Computed values

Crystal  Symmetry  Case  Method  Remark  Result
hexagonal V4InAlC2  P-6m2  at 6 GPa  SCAN  -  density of states within about 0.2 eV of the Fermi level 0.589 states/eV per atom
tetragonal Sc5Fe4Ga  P4/mmm  -  DFT (r2SCAN)  doubtful  density of states within about 0.2 eV of the Fermi level 1.066 states/eV per atom
rhombohedral Sc3N  R-3c  on the lattice of Sc3O  DFT-PBEsol  -  density of states within about 0.2 eV of the Fermi level 1.272 states/eV per atom
CuCrTe2  R-3m  at 2 GPa  DFT (r2SCAN)  -  density of states within about 0.2 eV of the Fermi level 0.107 states/eV per atom; spin polarisation near the Fermi level 88.24 %; largest spin moment on one atom 3.213 μB
cubic MgSn3N  Pm-3m  -  TPSS  -  density of states within about 0.2 eV of the Fermi level 0.886 states/eV per atom
cubic Hg7Al  Fm-3m  -  hybrid DFT (HSE06)  -  density of states within about 0.2 eV of the Fermi level 0.291 states/eV per atom; elastic constant C11 10.41 GPa; elastic constant C12 23.85 GPa; elastic constant C44 2.60 GPa
tetragonal ScBiS  P4/nmm  -  DFT-PBEsol  doubtful: the k-mesh, or the interpolation on it, may be too coarse  density of states within about 0.2 eV of the Fermi level 0.124 states/eV per atom
CoNi2Ge4  R-3m  on the lattice of PdNi2Ge4  DFT-PBEsol  -  density of states within about 0.2 eV of the Fermi level 0.456 states/eV per atom
tetragonal BeFe2Si  P4/mmm  -  hybrid DFT (HSE06)  doubtful: it relaxed to a cell whose proportions differ from the given one's by over 8%  density of states within about 0.2 eV of the Fermi level 0.369 states/eV per atom; spin polarisation near the Fermi level -35.50 %; elastic constant C11 62.15 GPa; elastic constant C12 155.1 GPa; elastic constant C13 37.88 GPa; elastic constant C33 318.1 GPa
TaRu2  P6422  -  DFT (r2SCAN)  -  density of states within about 0.2 eV of the Fermi level 1.161 states/eV per atom
Pt5Ag  P4/mmm  -0.8% biaxial strain in the (100) plane  DFT (LDA)  -  density of states within about 0.2 eV of the Fermi level 1.370 states/eV per atom; energy relative to the unstrained cell 2.043 meV/atom; mean in-plane stress, positive in tension -2.843 GPa
monoclinic AuPTe  Cm  +2.4% uniaxial strain along [010]  MGGAC  -  density of states within about 0.2 eV of the Fermi level 0.244 states/eV per atom